Simulation summary

Formula & System & Theory & Remark & O 1s binding energy shift in the initial-state approximation, relative to the O mean in the pristine film [eV] & Initial-state oxygen 1s core-electron binding energy minus that of the same atom without the defect [eV] \\
\hline
InGaZnO4 (amorphous) & O atom (bonded to 3 Ga; to 2 Ga and 1 Zn without the defect; 1.88 Å from the defect) at an O vacancy (charge 0; the missing O was bonded to 2 Ga and 1 Zn; nearest metals Ga at 1.1 Å, Zn at 2.1 Å, Ga at 2.8 Å, Ga at 3.0 Å and Ga at 3.2 Å) & r2SCAN meta-GGA & not checked against measurements; a learned potential made the glass; with the core hole its sign may differ & 0.42 & 0.33 \\